Computed values

## AuGaAl, film, in (110) orientation,, with a thickness of about 11 Å
r2SCAN+rVV10 results
N(E) within ~0.2 eV of E_F: 0.291 states/eV per atom

## MgYTl (P-62m), (10-10) surface, 6.5 Å film
LDA results
N(E) within ~0.2 eV of E_F: 1.101 states/eV per atom

## TaNbCN (Imm2), (100) surface, 7.5 Å film
PBE results
N(E) within ~0.2 eV of E_F: 0.677 states/eV per atom

## Ir2P (Fm-3m), (111) surface, 16.1 Å film
LDA results
remark: doubtful
N(E) within ~0.2 eV of E_F: 0.367 states/eV per atom

## orthorhombic TiNbSi2(010) slab (#71), film 8.9 angstroms in thickness
vdW-DF2 results
N(E) within ~0.2 eV of E_F: 0.639 states/eV per atom

## tetragonal SrPd2BiP(110) slab (#107), film 6.6 angstroms in thickness
r2SCAN results
N(E) within ~0.2 eV of E_F: 0.372 states/eV per atom

## orthorhombic Mo2CoNi(110) slab (#47), film 8.6 angstroms in thickness
PBE results
N(E) within ~0.2 eV of E_F: 1.026 states/eV per atom

## monoclinic PdNiGeSi (#11)
PBEsol results
N(E) within ~0.2 eV of E_F: 0.302 states/eV per atom

## Fe3Sn, film, in (0001) orientation,, with a thickness of about 8 Å
PBE results
N(E) within ~0.2 eV of E_F: 0.714 states/eV per atom
spin polarization ratio near the Fermi energy: -26.02 %
maximum local spin moment: 2.380 μ_B

## Ru2P (Fm-3m), (111) surface, 12.7 Å film
vdW-DF results
N(E) within ~0.2 eV of E_F: 1.300 states/eV per atom

## monoclinic HfTaSe4 (#10), 2D sheet, 4-layer slab
PBE+D3(BJ) results
remark: doubtful: the k-mesh, or the interpolation on it, may be too coarse
N(E) within ~0.2 eV of E_F: 0.384 states/eV per atom

## hexagonal HfRe2(10-10) slab (#194), film 4.5 angstroms in thickness
PBEsol results
N(E) within ~0.2 eV of E_F: 1.506 states/eV per atom

## hcp Co (P63/mmc), (0001) surface, 5.9 Å film
LDA results
N(E) within ~0.2 eV of E_F: 1.206 states/eV per atom
spin polarization ratio near the Fermi energy: -69.49 %
maximum local spin moment: 1.632 μ_B

## hexagonal NbS2 (#194), 2D sheet, 1L nanosheet
PBE+D3(BJ) results
N(E) within ~0.2 eV of E_F: 0.864 states/eV per atom

## ReRh, film, in (110) orientation,, roughly 10 Å in thickness, a {100} face of the cubic parent, outermost rhodium substituted with cobalt
PBE results
N(E) within ~0.2 eV of E_F: 1.305 states/eV per atom
spin polarization ratio near the Fermi energy: -9.23 %
maximum local spin moment: 0.886 μ_B

## monoclinic Ta2PdS6 (#12), 2D sheet, 1L nanosheet
LDA results
N(E) within ~0.2 eV of E_F: 0.147 states/eV per atom

## monoclinic Au3CuSn4(100) slab (#12), film 5.4 angstroms in thickness
PBEsol results
N(E) within ~0.2 eV of E_F: 0.484 states/eV per atom

## fcc Zr(001) slab, film 11.3 angstroms in thickness
r2SCAN results
N(E) within ~0.2 eV of E_F: 1.708 states/eV per atom

## TiP-type HfP
r2SCAN+D3(BJ) results
N(E) within ~0.2 eV of E_F: 0.249 states/eV per atom

## orthorhombic Fe3Ni2(001) slab (#71), film 6.6 angstroms in thickness
PBE results
N(E) within ~0.2 eV of E_F: 0.947 states/eV per atom
spin polarization ratio near the Fermi energy: -69.01 %
maximum local spin moment: 2.753 μ_B

## FeCo2Si6 (P-3m1), (10-10) surface, 9.8 Å film
WC results
remark: doubtful
N(E) within ~0.2 eV of E_F: 0.645 states/eV per atom

## CaF2-type NiSi2(111) slab, film 12.6 angstroms in thickness
WC results
N(E) within ~0.2 eV of E_F: 0.319 states/eV per atom

## orthorhombic TaNb2WO8(010) slab (#35), film 10.5 angstroms in thickness
PBE results
N(E) within ~0.2 eV of E_F: 0.395 states/eV per atom

## orthorhombic WIrO4(100) slab (#65), film 13.1 angstroms in thickness
PBEsol results
N(E) within ~0.2 eV of E_F: 0.504 states/eV per atom